Relaxed structures from a DFT study of a free-standing 1.19 nm thick (111) film of Ag (Fm-3m); 5 atomic layers, with 6.9 F atoms/nm² adsorbed in an ordered layer on the top face

They can include metastable forms, forms that only their symmetry keeps from distorting, and reference structures, such as a clean host or a free molecule. Many lattices were held, and may come from another functional.

A film (10 Ag and 1 F atoms), relaxed in PBEsol:
11
Lattice="4.3541 2.5138 0 -1.4514 2.5138 0 0 0 24.5" pbc="T T F"
Ag 0.021 3.364 7.606
Ag 2.927 3.366 7.619
Ag -1.428 2.523 9.913
Ag 1.471 2.52 9.904
Ag 0.002 1.652 12.227
Ag 1.458 4.167 12.208
Ag 0.01 3.309 14.527
Ag 2.899 3.295 14.535
Ag 1.517 2.469 16.836
Ag 2.878 4.939 16.788
F -0.091 3.197 18.293

A film (10 Ag and 1 F atoms), relaxed in PBEsol:
11
Lattice="4.3541 2.5138 0 -1.4514 2.5138 0 0 0 24.5" pbc="T T F"
Ag 0.147 3.435 7.678
Ag 3.044 3.432 7.67
Ag -1.306 2.596 9.975
Ag 1.597 2.597 9.971
Ag 0.127 1.748 12.285
Ag 1.565 4.254 12.286
Ag 0.115 3.417 14.623
Ag 3.012 3.413 14.58
Ag -1.288 2.607 16.843
Ag 1.515 2.549 16.911
F 1.689 4.326 18.34

A film (10 Ag and 1 F atoms), relaxed in r2SCAN:
11
Lattice="4.3541 2.5138 0 -1.4514 2.5138 0 0 0 24.5" pbc="T T F"
Ag 3.046 3.434 7.544
Ag 0.146 3.435 7.552
Ag -1.315 2.591 9.91
Ag 1.59 2.593 9.905
Ag 0.13 1.75 12.273
Ag 1.569 4.257 12.277
Ag 3.015 3.415 14.625
Ag 0.117 3.418 14.674
Ag -1.284 2.609 16.944
Ag 1.512 2.548 17.012
F 1.69 4.326 18.447

A film (10 Ag and 1 F atoms), relaxed in PBEsol:
11
Lattice="4.3541 2.5138 0 -1.4514 2.5138 0 0 0 24.5" pbc="T T F"
Ag 1.468 0.849 7.579
Ag 2.921 3.364 7.594
Ag 0.026 0.016 9.889
Ag 1.473 2.527 9.879
Ag 0.007 1.681 12.207
Ag 2.913 1.683 12.187
Ag 1.467 0.848 14.508
Ag 2.9 3.352 14.516
Ag 4.328 2.5 16.771
Ag 1.515 2.552 16.821
F 1.347 0.779 18.275

A film (10 Ag and 1 F atoms), relaxed in r2SCAN:
11
Lattice="4.3541 2.5138 0 -1.4514 2.5138 0 0 0 24.5" pbc="T T F"
Ag 1.474 0.852 7.454
Ag 2.925 3.366 7.465
Ag 0.022 0.014 9.821
Ag 1.469 2.526 9.817
Ag 0.009 1.682 12.196
Ag 2.917 1.685 12.179
Ag 1.463 0.846 14.553
Ag 2.901 3.352 14.568
Ag 4.32 2.496 16.877
Ag 1.515 2.552 16.918
F 1.35 0.781 18.38
